{"formula": "Na2PdO3", "sg": "C2/m", "xc": "PBEsol+DMFT", "largest persistent d-electron local moment in the paramagnet [μB]": 0.049, "largest instantaneous d-electron local moment [μB]": 1.111}
{"formula": "NaLiZnO2 (100)", "sg": "C2/m", "case": "slab thickness = 21.1 Å", "xc": "DFT-PBEsol", "calculated bandgap energy [eV]": 1.76}